Computed values

BPSG dielectric containing three boron and two phosphorus atoms per 14 silicon atoms (represented by Si28B6P4O75), reaction Si-O + H2O → Si-OH + H-O of one molecule with one Si-O bond, one site selected for a low-lying product, d(Si–O) = 1.65 Å, ∠Si–O–P = 137°, attacked Si with 4 O neighbors, leaving O with 1 P and 1 Si by rev-vdW-DF2 on r2SCAN+rVV10 geometries (remark: not checked against measurements; the glass is a bond-switching model) -> energy of the molecule beside the bond before it reacts (relative to the free gas and the empty glass) 0.12 eV
amorphous hydrogenated silicon carbonitride (a-SiCN:H) containing 39 at.% hydrogen (Si36N22C28H54 model), reaction Si-CH3 + H2S → Si-SH + CH4 of one molecule with one Si-CH3 bond, attack on Si bonded to 1 N and 3 C, cleaving one 1.88 Å bond to C that carries 3 H and 1 Si, at 106°, 112° and 116° to that bond, site chosen for low TS energy by PBE0-D3(BJ) on r2SCAN+rVV10 geometries (remark: not checked against measurements; the glass is a bond-switching model) -> energy of the molecule beside the bond before it reacts (relative to the free gas and the empty glass) -0.44 eV
hydrogenated a-SiC containing 42 atom % H (Si40C44H60 supercell), reaction Si-C + H2O → Si-OH + H-C of one molecule with one Si-C bond, at one 1.91 Å bond picked for a low product, with the attacked Si bonded to 1 H and 3 C, and the leaving C to 1 H and 3 Si at angles of 101°, 103° and 131° to the bond by r2SCAN+rVV10 (remark: not checked against measurements; the glass is a bond-switching model) -> energy of the molecule beside the bond before it reacts (relative to the free gas and the empty glass) -0.22 eV
a-Si:H with C_H = 10 at.% (simulation cell: H12Si108), reaction Si-Si + H2O → Si-OH + H-Si of one molecule with one Si-Si bond, at one 2.45 Å bond picked for a low transition state, with the attacked Si bonded to 1 H and 3 Si, and the leaving Si to 4 Si at angles of 109°, 119° and 122° to the bond by rev-vdW-DF2 on r2SCAN+rVV10 geometries (remark: not checked against measurements; a learned potential made the glass; some cells of the glass have a lower form) -> energy of the molecule beside the bond before it reacts (relative to the free gas and the empty glass) -0.48 eV
carbon-doped oxide (SiCOH) with two CH3 for every three Si (amorphous Si27C18O45H54 model), reaction Si-CH3 + HBr → Si-Br + CH4 of one molecule with one Si-CH3 bond, attack at the Si of one SiO3C1 unit, 1.85 Å bond picked for low final-state energy, leaving C attached to 3 H and 1 Si at 111°, 111° and 111° to this bond by PBE0-D3(BJ) on r2SCAN+rVV10 geometries (remark: not checked against measurements; the glass is a bond-switching model) -> energy of the molecule beside the bond before it reacts (relative to the free gas and the empty glass) -0.10 eV
phosphosilicate glass (PSG) with P:Si = 1:8 (Si32P4O74 model), reaction Si-O + NH3 → Si-NH2 + H-O of one molecule with one Si-O bond, for one representative 1.62 Å Si–O bond, attacked Si coordinated by 4 O, leaving O by 2 Si, Si–O–Si angle 131° by PBE0-D3(BJ) on r2SCAN+rVV10 geometries (remark: not checked against measurements; the glass is a bond-switching model) -> energy of the molecule beside the bond before it reacts (relative to the free gas and the empty glass) -0.21 eV
amorphous SiO2 with one OH group to six Si (modelled as Si36O75H6), reaction Si-O + HCl → Si-Cl + H-O of one molecule with one Si-O bond, at one 1.64 Å bond picked for a low transition state, with the attacked Si bonded to 4 O, and the leaving O to 2 Si at an angle of 125° to the bond by PBE0-D3(BJ) on r2SCAN+rVV10 geometries (remark: not checked against measurements; the glass is a bond-switching model) -> energy of the molecule beside the bond before it reacts (relative to the free gas and the empty glass) -0.43 eV
amorphous SiBCN with 8 at.% H (Si28B24N54C8H10 model), reaction B-N + HF → B-F + H-N of one molecule with one B-N bond, single typical site, bond length 1.46 Å, target B coordination: 3 N, leaving N coordination: 1 B and 2 Si, angles to the bond at N: 81°, 83° by rev-vdW-DF2 on r2SCAN+rVV10 geometries (remark: not checked against measurements; the glass is a bond-switching model; this glass's gap and easiest reactions may be those of defects) -> energy of the molecule beside the bond before it reacts (relative to the free gas and the empty glass) 0.81 eV
TiO2 glass, reaction Ti-O + H2O → Ti-OH + H-O of one molecule with one Ti-O bond, attack on the Ti of an TiO5 unit at one 1.88 Å bond chosen for a low saddle point, leaving O shared by 3 Ti at 101° and 127° to that bond by r2SCAN on r2SCAN+rVV10 geometries (remark: not checked against measurements; a learned potential made the glass; other bonds change too; the search is unsure in glasses with a metal) -> energy of the molecule beside the bond before it reacts (relative to the free gas and the empty glass) -0.75 eV
amorphous SiOCN with 11% H (modelled as Si40O40N18C10H14), reaction Si-N + H2O → Si-OH + H-N of one molecule with one Si-N bond, at one 1.73 Å bond picked as typical, with the attacked Si bonded to 2 O, 1 N and 1 C, and the leaving N to 3 Si at angles of 116° and 118° to the bond by r2SCAN+rVV10 (remark: not checked against measurements; the glass is a bond-switching model) -> energy of the molecule beside the bond before it reacts (relative to the free gas and the empty glass) -0.61 eV
normal-density amorphous SiO2 generated by bond switching, reaction Si-O + HF → Si-F + H-O of one molecule with one Si-O bond, for cleavage of one 1.62 Å bond selected for a low transition-state energy, where the attacked Si has 4 O neighbors and the departing O has 2 Si neighbors, with an Si–O–Si angle of 122° by r2SCAN on r2SCAN+rVV10 geometries (remark: not checked against measurements; the glass is a bond-switching model) -> energy of the molecule beside the bond before it reacts (relative to the free gas and the empty glass) -0.36 eV
organosilicate glass (SiCOH) with CH2 as a quarter of its bridges (modelled as Si32C16O48H32), reaction Si-C + H2O → Si-OH + H-C of one molecule with one Si-C bond, at one 1.84 Å bond picked for a low transition state, with the attacked Si bonded to 2 O and 2 C, and the leaving C to 2 H and 2 Si at angles of 105°, 113° and 122° to the bond by r2SCAN+rVV10 (remark: not checked against measurements; the glass is a bond-switching model) -> energy of the molecule beside the bond before it reacts (relative to the free gas and the empty glass) -0.44 eV
HfAl2O5 glass, reaction Al-O + H2O → Al-OH + H-O of one molecule with one Al-O bond, single typical site, bond length 1.75 Å, target Al coordination: 4 O, leaving O coordination: 1 Al and 2 Hf, angles to the bond at O: 96°, 126° by rev-vdW-DF2 on r2SCAN+rVV10 geometries (remark: not checked against measurements; a learned potential made the glass; other bonds change too; the search is unsure in glasses with a metal; includes a lasting rearrangement of the glass) -> energy of the molecule beside the bond before it reacts (relative to the free gas and the empty glass) 0.56 eV
organosilicate glass (SiCOH) with CH3/Si = 1/3 (Si30C10O55H30 model), reaction Si-O + HF → Si-F + H-O of one molecule with one Si-O bond, for one representative 1.62 Å Si–O bond, attacked Si coordinated by 4 O, leaving O by 2 Si, Si–O–Si angle 132° by rev-vdW-DF2 on r2SCAN+rVV10 geometries (remark: not checked against measurements; the glass is a bond-switching model) -> energy of the molecule beside the bond before it reacts (relative to the free gas and the empty glass) -0.40 eV
non-crystalline sp² BN, reaction B-N + HF → B-F + H-N of one molecule with one B-N bond, attack on the B of an BN3 unit at one 1.48 Å bond chosen for a low saddle point, leaving N shared by 3 B at 102° and 143° to that bond by r2SCAN+rVV10 (remark: not checked against measurements; the glass is a bond-switching model) -> energy of the molecule beside the bond before it reacts (relative to the free gas and the empty glass) -0.59 eV
SiCO glass without hydrogen (carbon content 9 at.%, represented by Si42C10O64), reaction Si-C + HF → Si-F + H-C of one molecule with one Si-C bond, one representative site: d(Si–C) = 1.89 Å, attacked Si neighbors 3 O + 1 C, leaving C neighbors 4 Si, ∠Si–C–Si = 107°, 114°, 117° from this bond by r2SCAN+rVV10 (remark: not checked against measurements; the glass is a bond-switching model) -> energy of the molecule beside the bond before it reacts (relative to the free gas and the empty glass) -0.45 eV
amorphous hydrogenated silicon nitride (SiN:H) with 20 atomic percent hydrogen (simulation cell Si44N62H26), reaction Si-N + NH3 → Si-NH2 + H-N of one molecule with one Si-N bond, at one 1.79 Å bond picked for a low transition state and for a low product, with the attacked Si bonded to 1 H and 3 N, and the leaving N to 1 H and 2 Si at angles of 109° and 136° to the bond by r2SCAN on r2SCAN+rVV10 geometries (remark: not checked against measurements; the glass is a bond-switching model; includes a lasting rearrangement of the glass) -> energy of the molecule beside the bond before it reacts (relative to the free gas and the empty glass) -0.22 eV
amorphous Si2N2O, reaction Si-O + H2 → Si-H + H-O of one molecule with one Si-O bond, at one 1.6 Å bond picked as typical, with the attacked Si bonded to 3 O and 1 N, and the leaving O to 2 Si at an angle of 145° to the bond by PBE0-D3(BJ) on r2SCAN+rVV10 geometries (remark: not checked against measurements; a learned potential made the glass) -> energy of the molecule beside the bond before it reacts (relative to the free gas and the empty glass) -0.12 eV
Zr2Al2O7 glass, reaction Al-O + H2O → Al-OH + H-O of one molecule with one Al-O bond, single typical site, bond length 1.82 Å, target Al coordination: 5 O, leaving O coordination: 1 Al and 2 Zr, angles to the bond at O: 108°, 136° by r2SCAN+rVV10 (remark: not checked against measurements; a learned potential made the glass; other bonds change too; the search is unsure in glasses with a metal) -> energy of the molecule beside the bond before it reacts (relative to the free gas and the empty glass) 1.09 eV
Ta2O5 glass, reaction Ta-O + H2O → Ta-OH + H-O of one molecule with one Ta-O bond, site selected for a low-lying product state, Ta–O distance 1.92 Å, first shell of 6 O for the attacked Ta and 2 Ta for the leaving O, Ta–O–Ta = 143° by PBE0-D3(BJ) on r2SCAN+rVV10 geometries (remark: not checked against measurements; a learned potential made the glass; other bonds change too; the search is unsure in glasses with a metal) -> energy of the molecule beside the bond before it reacts (relative to the free gas and the empty glass) -0.79 eV
Si30B8O72 model of borosilicate glass with four B for every 15 Si, reaction B-O + NH3 → B-NH2 + H-O of one molecule with one B-O bond, site selected for a low-lying product state, B–O distance 1.37 Å, first shell of 3 O for the attacked B and 2 B for the leaving O, B–O–B = 130° by r2SCAN on r2SCAN+rVV10 geometries (remark: not checked against measurements; the glass is a bond-switching model) -> energy of the molecule beside the bond before it reacts (relative to the free gas and the empty glass) -0.83 eV
amorphous C96H54 (a-C:H, [H] = 36 at.%), reaction C=C + H2O → C(OH)-CH of one molecule with one C=C bond, at one 1.34 Å bond picked as typical, with the attacked C bonded to 1 H and 2 C, and the double bond's other C to 3 C at angles of 117° and 126° to the bond by r2SCAN+rVV10 (remark: not checked against measurements; the glass is a bond-switching model) -> energy of the molecule beside the bond before it reacts (relative to the free gas and the empty glass) 0.26 eV
InGaZnO4 glass, reaction Ga-O + H2 → Ga-H + H-O of one molecule with one Ga-O bond, at one 1.89 Å bond of the attacked GaO5 unit, selected for low transition-state energy, the leaving O bound to 2 Ga and 1 Zn at 96° and 149° from the bond by r2SCAN+rVV10 (remark: not checked against measurements; a learned potential made the glass; other bonds change too; the search is unsure in glasses with a metal) -> energy of the molecule beside the bond before it reacts (relative to the free gas and the empty glass) 0.87 eV
fluorinated silica glass (SiOF) at 7 at.% F (simulated as Si36F8O68), reaction Si-F + NH3 → Si-NH2 + HF of one molecule with one Si-F bond, one site selected for low final-state energy, d(Si–F) = 1.58 Å, attacked Si with 1 F and 3 O neighbors, leaving F with 1 Si by r2SCAN+rVV10 (remark: not checked against measurements; the glass is a bond-switching model) -> energy of the molecule beside the bond before it reacts (relative to the free gas and the empty glass) -0.36 eV
Al2O3 glass, reaction Al-O + H2 → Al-H + H-O of one molecule with one Al-O bond, attack at the Al of one AlO5 unit, 1.78 Å bond taken as typical, leaving O shared by 3 Al at 129° and 136° to this bond by r2SCAN on r2SCAN+rVV10 geometries (remark: not checked against measurements; a learned potential made the glass; the search is unsure in glasses with a metal) -> energy of the molecule beside the bond before it reacts (relative to the free gas and the empty glass) 0.40 eV
organosilicate glass (SiCOH) with CH3/Si = 1 (Si22C22O33H66 model), reaction Si-CH3 + HF → Si-F + CH4 of one molecule with one Si-CH3 bond, a single typical 1.84 Å bond between the attacked Si (bound to 3 O, 1 C) and the leaving C (bound to 3 H, 1 Si, angles to the bond 109°, 111°, 113°) by r2SCAN+rVV10 (remark: not checked against measurements; the glass is a bond-switching model) -> energy of the molecule beside the bond before it reacts (relative to the free gas and the empty glass) -0.44 eV